{"compound": "near-interface V_O at the 4H-SiC(1-100)/SiO2 interface", "system": "5.5 Å into the amorphous SiO2 from interface 2, at a site bonded to 2 Si", "method": "HSE06", "remark": "one site in one model; this method missed its lab check", "29Si isotropic hyperfine interaction at the main spin-bearing atom, charge state +1 [MHz]": -1224.7}